Simulation summary

| Crystal | Space group | System | Method | Result |
|---|---|---|---|---|
| tetragonal ordered Al₀.₄Ga₀.₆P | I4̄m2, No. 119 | - | DFT-PBE | formation energy -0.51 eV per atom |
| tetragonal SrZn₂PAs | P4mm, No. 99 | - | DFT-r2SCAN | density 4.484 g/cm³; mean distance to the nearest neighbour 2.568 Å; lattice constant a 4.148 Å; lattice constant c 6.979 Å; mean distance from the Zn site to its 8 nearest neighbours 2.734 Å |
| AlBNP | Cm | +0.5% uniaxial strain along [001] | PET-OMAD-S (machine-learned potential) | volume 11.8 Å³ per atom |
| hexagonal WZrTe₄ | P6̄m2, No. 187 | - | optB88-vdW | density of states within about 0.2 eV of the Fermi level 0.259 states/eV per atom |
| tetragonal La₃FeAl₂O₉ | P4/mmm, No. 123 | at 4 GPa | DFT-PBEsol | lattice constant a 3.763 Å; lattice constant c 11.34 Å; density 6.935 g/cm³; mean distance to the nearest neighbour 2.034 Å; shortest distance from Al to its first shell of neighbours 1.869 Å; longest distance from Al to its first shell of neighbours 1.881 Å |
| GeS | - | nanosheet, -1.2% biaxial strain in its plane | DFT-PBEsol | hole mass (harmonic mean over directions) 0.156 m_e; energy relative to the unstrained cell 2.724 meV/atom; mean in-plane stress, positive in tension -0.930 N/m |
| BaSrZr2O6 | P4/mmm | -2% biaxial strain in the (001) plane | PET-OMAD-S (machine-learned potential) | energy relative to the unstrained cell 13.58 meV/atom; mean in-plane stress, positive in tension -7.923 GPa |
| Sb₂Se₂Te | - | nanosheet, -1.6% biaxial strain in its plane | GLLB-SC | mean electron effective mass 0.16 electron masses |